DFT results

With HISS, we obtain for O on C's site next to a vacancy of C in 4H-SiC (P63mc) (on the hexagonal site of C and the quasi-cubic site of C, net spin 1 μB at charge +1 and 0 μB at charge 0) (remark: this method missed its lab check) a (1+/0) charge transition level above the VBM of 2.03 eV and a (1+/0) charge transition level below the CBM of 1.65 eV.
Calculations on iridium on a lattice site (Ir_Ge) in diamond-cubic Ge (Fd-3m) (charge-neutral paramagnetic centers with 1 unpaired electron, N_def = 1×10^20 cm^-3) with HSE06 (partly with r2SCAN force constants) + T-matrix and Boltzmann transport (remark: the same calculation in r2SCAN missed its lab check; leaves out scattering by the defect's spin or reorientation; from a small supercell, whose images affect the defect strongly) yield a lattice thermal conductivity κ_L at 300 K for a boundary mean free path of 20 nm of 6.42 W/m-K, a lattice thermal conductivity κ_L at 300 K for a boundary mean free path of 100 nm of 11.3 W/m-K and a lattice thermal conductivity κ_L at 300 K for a boundary mean free path of 1000 nm of 16.9 W/m-K.
With r2SCAN on PBEsol geometries, we obtain for randomly placed S atoms on Al sites in NiAl (Pm-3m) (2.8 per 100 lattice sites, or 6% of the Al sites) a rough proportion of the projected density of states (PDOS) at the Fermi energy due to nickel of 90 %, a rough proportion of the projected density of states (PDOS) at the Fermi energy due to aluminum of 8 % and a rough proportion of the projected density of states (PDOS) at the Fermi energy due to sulfur of 2 %.
Calculations on cleavage on the (0001) plane of IrAl3 (P63/mmc) (Na3As-type structure, cut between atomic planes 1.24 Å apart, with Al outermost on both sides) with r²SCAN (remark: not checked against measurements; r2SCAN probably overstates the clean faces' magnetism; may depend on the slab's thickness) yield a relaxed work of separation W_sep in the 1×1 surface cell (both surfaces combined) of 2.93 J m⁻².
Calculations on an extra S atom in amorphous Ti42Si8N50 (in one cell, at the highest saddle of the easiest endless path, with nearby atoms Ti 2.36, Ti 2.54, N 2.55, Ti 2.56, N 2.64, Ti 2.67, Ti 2.74, Ti 2.98 Å away) with r²SCAN (remark: a learned potential made the glass; no mode is imaginary here, as the unstable one also moves the host) yield a lowest of the three normal-mode frequencies of sulfur in a rigid host of 234 cm⁻¹, a vibrational wavenumber of S in the frozen host (intermediate of three modes) of 260 cm⁻¹ and a wavenumber of the highest of three localised sulfur modes in a rigid host of 380 cm⁻¹.
With RPBE//rev-vdW-DF2, we obtain for the reaction H2O* → OH* + H* on Si-terminated PtSi(011) (axes b < a < c) precovered with 7.6 O per nm² (1.58 nm² cell) (remark: the layer has a lower arrangement that the search missed; the surface itself rearranges; counts from the reactant's rearranged layer; may include a further rebuilding of the surface; any barrier to entering the layer is left out) an E_TS − E(gas-phase reactant) of 0.28 eV.
With r²SCAN, we obtain for a nitrogen-on-oxygen substitution (N_O) in A-type La2O3 (total magnetic moment 1 μB for q = +6 and 0 μB for q = +5, metastable configuration at q = +5) (remark: it has rearranged away from the named sites; one charge is never the lowest (negative U); an unsure charge correction; one charge would lose its carrier to a band) a generalized coordinate change ΔQ, charge states +6/+5 of 8.15 amu^½ Å and a peak atomic displacement for the +6/+5 charge-state pair of 0.82 Å.
Calculations on a Si atom (bonded to N and 3 C) of intact adsorbed SiMe3(NH2) on uncovered (111) face of copper (areal coverage of 1.14 per square nanometer) with r2SCAN+rVV10 yield a bonded Si–N distance of 1.79 Å, a Si-C bond length (min) of 1.86 Å, a longest Si–C bond length of 1.87 Å and a perpendicular height above the outermost heavy atom of the adsorbate-free substrate of 3.5 Å.
With HISS, we obtain for a cadmium vacancy (V_Cd) in sphalerite-type CdTe (spin magnetic moments of 1 and 0 μB in charge states -1 and -2, respectively) (remark: one charge is never the lowest (negative U); this method missed its lab check) a (1-/2-) charge transition level above the VBM of 0.58 eV and a (1-/2-) charge transition level below the CBM of 1.26 eV.
Calculations on the short-circuited Ru(0001)/Pca2_1-HfO2(111)/Ru(0001) heterostructure (6 cation planes thick, hcp Ru strained to fit the film, abrupt single-domain model, polarization counted from cubic fluorite, with 1/2 O removed and 1/2 N added for each outermost cation at its top interface, at the bottom electrode) with RPBE on r2SCAN+rVV10 geometries (remark: the same calculation in r2SCAN+rVV10 missed its lab check; includes any change in the interface's bonding) yield a change in electron barrier height on polarisation reversal (pointing away from the electrode minus towards it) of -0.27 eV.
Calculations on the reaction CH* → C* + H* on Al/Cu-terminated θ-CuAl2(101) with RPBE//rev-vdW-DF2 yield a forward barrier E_a,fwd, referenced to the adsorbed reactant of 1.39 eV.
Calculations on amorphous In-Mg-Zn oxide (In:Mg:Zn = 3:1:2) with DD-RSH-CAM (Thomas-Fermi range) (remark: a learned potential made the glass; this method's gaps are too wide, to judge by measurements; larger cells give narrower gaps) yield a computed band gap including tail states of 3.70 eV.
With rev-vdW-DF2, we obtain for the band of the rock of CH2 bonded to two C (mixed with the rock of CH3 bonded to C; one mode per cell) at the reacting site before the step O-H* + O-Ru(EtCp)* → (O)2Ru* + EtCpH (earlier: Ru(EtCp)(dmpd) binds at O-H and loses dmpd as Hdmpd; dmpd = 2,4-dimethylpentadienyl) on amorphous SiO2 surface with 4.1 OH groups per nm² (1.5 nm² per periodic cell) (remark: not checked against measurements; one small patch, and a learned potential made the glass) an IR band intensity per simulation cell (electric field along the surface normal) of 0.0 km/mol.
Calculations on Mo at the coincidence-site interface formed by Ru(0001) and wurtzite-type AlN(000-1) with N termination (one impurity atom per 0.76 nm², near-coincidence match of 4:3 surface cells, in-plane rotation 30°, misfit accommodated by straining AlN 0.5% and 0.5%) with r²SCAN (remark: not checked against measurements; an idealized interface, with no sites tried inside the AlN) yield a segregation energy at the most stable site, relative to a substitutional site in bulk Ru (negative = favorable segregation) of -0.68 eV.
Calculations on Cu(CN)2(H2O)⁻ (aq) (T-shaped, singlet, ligand bound by 2 C; ligand, in any protonation state: cyanide) with ωB97M-V/SMD//B3LYP-D4 with no outer waters yield a net atomic charge of copper from intrinsic atomic orbitals of 0.60 e, an average net charge per CN ligand from IAO population analysis of -0.81 e, an intrinsic atomic orbital (IAO) charge of the aqua ligand of 0.03 e and an IAO charge on the most positive H of 0.419 e.
With harmonic transition-state theory on r2SCAN+rVV10//rev-vdW-DF2, we obtain for scission of surface-bound Pt(CH3)(CO)2 into surface-bound Pt(CO)2 and CH3 on Pt(111) (remark: the same calculation in rev-vdW-DF2 missed its lab check on barriers; a ligand is bound by another atom than usual; the barrier may be too low, as DFT didn't follow the whole path; an earlier saddle may be higher) a log10(k_1/s⁻¹), forward step, T = 200 °C of 7.6, a log10(k_1/s⁻¹), forward step, T = 300 °C of 8.6 and a log10(k_1/s⁻¹), forward step, T = 400 °C of 9.3.
With r²SCAN, we obtain for an O atom (bonded to 1 Ga and 3 Zn; 2.67 Å from the defect) at an O vacancy holding one H (charge -1; as H on metal; the missing O was bonded to 4 Zn; nearest metals Zn at 1.8 Å, Zn at 1.8 Å, Zn at 2.0 Å, Zn at 2.2 Å and Ga at 3.1 Å) in a-GaZnO (Ga:Zn = 1:2) (remark: not checked against measurements; a learned potential made the glass; it may ionize in a larger cell; metals trap two of the electrons, and in HSE06 such forms are almost never as stable as charge +1; without the cell's charged background, about 0.2 eV higher per unit of positive charge; with the core hole its sign may differ) an initial-state O 1s core-level binding energy shift relative to the O average in the defect-free film of 0.38 eV and a defect-induced initial-state shift in the O 1s binding energy of the same atom of -0.08 eV.
Calculations on the band of the antisymmetric Cu-O stretch of O bonded to three Cu and Hf (one mode per cell) at the reacting site after the step HfCl4 → HfCl3* + Cl* on bare Cu2O(111) (1.2 nm² cell) with rev-vdW-DF2 (remark: not checked against measurements; another termination may be more stable; the product may have lower forms) yield an IR band intensity per simulation cell (electric field along the surface normal) of 0.1 km/mol.
Calculations on an O atom (bonded to 2 In and 2 Zn; 3.21 Å from the defect) at an O vacancy holding one H (charge -1; as H on metal; the missing O was bonded to 1 In, 1 Ga and 1 Zn; nearest metals Ga at 1.8 Å, Zn at 2.5 Å, In at 2.6 Å, Zn at 3.0 Å and In at 3.5 Å) in a-InGaZnO (In:Ga:Zn = 4:2:3) with r²SCAN (remark: not checked against measurements; a learned potential made the glass; it may ionize in a larger cell; metals trap two of the electrons, and in HSE06 such forms are almost never as stable as charge +1; without the cell's charged background, about 0.2 eV higher per unit of positive charge; with the core hole its sign may differ) yield an initial-state O 1s core-level binding energy shift relative to the O average in the defect-free film of 0.35 eV and a defect-induced initial-state shift in the O 1s binding energy of the same atom of 0.02 eV.
With rev-vdW-DF2, we obtain for an adlayer of dmbd on Al/Ru-terminated RuAl(110) (1.01 nm² cell, dmbd: 2,3-dimethylbutadiene) (remark: a forced packing, past saturation) a work function Φ at 3.9 nm⁻² of 2.82 eV and an adsorbate Bader charge, averaged over the adlayer, at 3.9 adsorbates/nm² of -0.75 e.
With r²SCAN, we obtain for a carbon–niobium defect pair (C_O–Nb_Zr) in monoclinic ZrO2 (-1 charge state, on the oxygen site with 4 zirconium neighbors between 2.15 and 2.27 Å) a QTAIM charge of a single O atom 5.1 Å away from the defect centre of -1.30 e.
With transition-state theory on HSE06-D3(BJ)//r2SCAN+rVV10, we obtain for the etch step (*GeCl)(*Si)2SiCl + HCl(g) → (*GeCl)(*Si)SiCl2 + *SiH (HCl breaking the Si-Si back bond) on Si0.5Ge0.5(100)-(2×1), with one Cl on each dimer atom (at the Si that starts bonded to Cl at 2.05, Si at 2.34, Si at 2.36 and Ge at 2.47 Å, whose 2.36 Å bond breaks, 1.22 nm² cell) (remark: r2SCAN+rVV10 missed its lab check on barriers; one random arrangement of the alloy) a log10 of the rate of passage through the TS in s⁻¹ per free site from the gas-phase reactant at 1 Torr and 25 °C of -22.8, a log10 of the rate of passage through the TS in s⁻¹ per free site from the gas-phase reactant at 1 Torr and 250 °C of -11.8, a log10 of the rate of passage through the TS in s⁻¹ per free site from the gas-phase reactant at 1 Torr and 600 °C of -5.8, a log10 of the forward rate constant (s⁻¹) at 25 °C, starting from the adsorbed reactant of -16.7 and a log10 of the forward rate constant (s⁻¹) at 250 °C, starting from the adsorbed reactant of -4.8.
Calculations on an ordered monolayer of the amine C8H19N (R-NH2 → RNH2*, R = octyl) on bare tetragonal W2N(001), of the β-Mo2N type (packing density 3.64 molecules/nm², 2 per supercell) with rev-vdW-DF2 (remark: this kind of calculation missed its lab check) yield a d_SAM (top uncoated-surface atom to top adsorbate atom, excl. H) of 8.5 Å.
With HSE06, we obtain for an aluminum–tantalum defect pair (Al_Hf–Ta_Hf) in HfO2 (Pca2_1) (ground-state structure at each charge state q) (remark: the supercell may bias an open shell's anisotropy; not checked against measurements) a lowest principal value of the force dipole tensor at defect charge q = +1, Fermi level at the top of the valence band (positive when it dilates the crystal) of -12.7 eV, a P_2 (principal elastic dipole components ordered P_1 ≤ P_2 ≤ P_3, positive = expansive), q = +1, E_F = E_VBM of -9.1 eV and a highest principal component of the elastic dipole tensor, P_max (charge state +1, Fermi level at the valence band maximum, positive for expansion of the host) of -2.5 eV.